First-principles data

Task: estimate the r²SCAN+rVV10 result for Rb<sub>3</sub>PrPm<sub>2</sub>S<sub>6</sub> (rubidium praseodymium promethium sulfide) (space group C2/m).
Answer: mean electron mass 0.56 m_e

Task: estimate the DFT-r2SCAN result for Tb<sub>2</sub>ZrS<sub>5</sub> (terbium zirconium sulfide) (space group Pnma).
Answer: mean electron mass 0.78 m_e

Q: What does r²SCAN+U give for CoAm2(SO4)2(TeO3)2 (space group P-1)?
A: The mean electron mass is 32.00 m_e.

Q: What does r²SCAN+rVV10 give for AcHTe (space group P-6m2)?
A: The mean electron mass is 0.28 m_e.